Simulation summary

formula; symmetry; system; theory; remark; result
IrPtSn4; P4/mmm; -; PET-MAD-S 1.6 (machine-learned potential); -; lowest optical phonon frequency at Γ (imaginary shown as negative) 80.20 cm-1
BaPbHf2O6; Pmm2; N substitutional on O (NO) (site 4 of 4), 16.7% N-doped; LDA; doubtful: the moment doesn't fit the electron count, so bands are partly filled on this k-mesh; "theoretical largest spacing between adjacent energy levels near the Fermi level 2.032 eV; theoretical energy separation between the highest filled and lowest empty states 0.000 eV"
Y2Sc2Ge2N; I4/mmm; neutral C interstitial, 35-atom cell; r2SCAN; -; max. displacement of host atoms 0.127 Å
Hf3Se; I-4; (110) facet, 15.3 Å slab; HSE06; doubtful: it includes the strain energy of another functional's geometry; surface energy 1.7 J m-2